gaseous Si(OMe), name: methoxosilicon by binary-encounter-Bethe (BEB) theory on Hartree-Fock orbitals with an ωB97M-V threshold (remark: not checked against measurements) -> peak total electron-impact ionisation cross-section 8.01 Å², electron kinetic energy at the ionisation cross-section peak (E_peak) 66 eV